[transition-state theory on ωB97M-V//r2SCAN+rVV10] dried amorphous SiO2, with strained, exposed Si and 1.4 free OH per nm², reaction Hf(NMe2)4 → HfC4H12N2* + C2H6N* + C2H6N* (Hf(NMe2)4 = tetrakis(dimethylamido)hafnium) at a full inhibitor layer of butanethiol (bound by BuSH → C4H9S* + H*; 0.7 per nm²), 1.45 nm² cell, gas at 10 Pa (remark: not checked against measurements; an unconfirmed saddle; one patch of a glass that a learned potential made; the product can fall back, so it assumes a further step that takes 1 s; the slab has a lower form; with estimated vibrations): common logarithm of the net per-site reaction rate in s⁻¹ at 150 °C, competition from other reactions ignored = 0.1, common logarithm of the net per-site reaction rate in s⁻¹ at 250 °C, competition from other reactions ignored = -0.2, common logarithm of the net per-site reaction rate in s⁻¹ at 350 °C, competition from other reactions ignored = -3.1